Calculated properties

[r2SCAN+rVV10] SiO2 glass with six Si atoms per OH group (represented by Si36O75H6), reaction Si-O + H2S → Si-SH + H-O of one molecule with one Si-O bond, host alone without the guest molecule, one representative 1.59 Å bond in a 172° Si–O–Si linkage, with 4 O ligands on the Si to be attacked and 2 Si on the leaving O (remark: the glass is a bond-switching model): net atomic charge on the attacked Si (Bader) = 3.27 e, q_Bader(leaving O) = -1.64 e